Simulation summary

## CaAg on 3C-SiC(001)
r²SCAN with HSE06 band edges results
remark: this method failed its lab check
Schottky barrier Φn: 0.52 eV
Schottky barrier Φp: 1.70 eV

## F-43m NiMnSb(111) on R-3m KDyS2(0001)
r²SCAN+rVV10 with HSE06 band edges results
remark: this method failed a lab check: a barrier's change between two metals on one substrate; 4f levels left out
Schottky barrier Φn: 2.89 eV
Schottky barrier Φp: 0.27 eV

## cubic Sc₃InN(110)/orthorhombic Rb₂PtS₂(011)
r²SCAN+rVV10 with HSE06 band edges results
remark: this method failed a lab check: a barrier's change between two metals on one substrate
Schottky barrier Φn: 0.63 eV
Schottky barrier Φp: 1.78 eV

## Ni(111)/Na₂O(110)
r²SCAN+rVV10 with HSE06 band edges results
Schottky barrier Φn: 0.95 eV

## cubic Ni₃Ge(110)/orthorhombic GeSe(100)
r²SCAN+rVV10 with HSE06 band edges results
remark: this method failed a lab check: a barrier's change between two metals on one substrate
Schottky barrier Φn: 0.34 eV
Schottky barrier Φp: 0.99 eV

## TiN on CdTe(110)
r²SCAN with HSE06 band edges results
remark: this method failed a lab check: a barrier's change between two contacts on one III–V crystal; this method failed a lab check: a barrier's change between two nitrides or other such compounds on Si or Ge
Schottky barrier Φn: 0.33 eV
Schottky barrier Φp: 0.91 eV

## Au(111) on Sr-ended SrZrO3(101) (orthorhombic perovskite structure)
r²SCAN+rVV10 with HSE06 band edges results
Schottky barrier Φn: 2.87 eV

## interface between Gd and AlSb(001)
r²SCAN with HSE06 band edges results
remark: this method failed a lab check: a barrier's change between two contacts on one III–V crystal; this method failed a lab check: a barrier's change between two nitrides or other such compounds on Si or Ge; 4f levels left out
Schottky barrier Φn: 0.46 eV
Schottky barrier Φp: 1.11 eV

## monoclinic CuAl(101̄)/triclinic In₄Sn₃O₁₂(001)
r²SCAN+rVV10 with HSE06 band edges results
remark: this method failed a lab check: a barrier's change between two metals on one substrate
Schottky barrier Φn: -0.96 eV
Schottky barrier Φp: 3.74 eV

## Er₃Si₅(0001)/Si(111) contact with Al dopant atoms on interfacial Si sites, 1.3×10¹⁴ per cm²
DFT-HSE06 results
remark: an idealized interface; the same calculation in r2SCAN failed its lab check
n-type SBH: 0.45 eV
hole Schottky barrier height: 0.70 eV

## interface between NiP and c-BN(110)
r²SCAN with HSE06 band edges results
remark: this method failed its lab check
Schottky barrier Φn: 2.85 eV
Schottky barrier Φp: 2.93 eV

## substitutional Pt on the W site at the WSi₂(110)/Si(111) interface, 1.95×10¹⁴ per cm²
DFT-HSE06 results
remark: another sort of site lies lower; a lone dopant may differ; an idealized interface; the same calculation in r2SCAN failed its lab check
n-type SBH: 0.43 eV
hole Schottky barrier height: 0.73 eV

## orthorhombic Pd₃Te₂(010)/orthorhombic Sb₂S₃(101)
r²SCAN+rVV10 with HSE06 band edges results
remark: this method failed a lab check: a barrier's change between two metals on one substrate
Schottky barrier Φn: 0.77 eV
Schottky barrier Φp: 1.01 eV

## Fm-3m Fe3Si(110) on P-42m AgIn5Se8(001)
r²SCAN+rVV10 with HSE06 band edges results
remark: this method failed a lab check: a barrier's change between two metals on one substrate
Schottky barrier Φn: 0.50 eV
Schottky barrier Φp: 0.68 eV

## hexagonal TaSi₂(101̄0)/monoclinic Nb₂O₅(001)
r²SCAN+rVV10 with HSE06 band edges results
remark: this method failed a lab check: a barrier's change between two metals on one substrate
Schottky barrier Φn: 0.27 eV
Schottky barrier Φp: 3.84 eV

## CuAl on InGaAs2(001)
r²SCAN with HSE06 band edges results
remark: this method failed its lab check
Schottky barrier Φn: -0.15 eV
Schottky barrier Φp: 0.67 eV